When CuPb₂O₂F₂ (#139) is calculated with DFT-LDA, the near-Fermi-level density of states (DOS, window half-width ≈ 0.2 eV) is 0.136 states/eV per atom.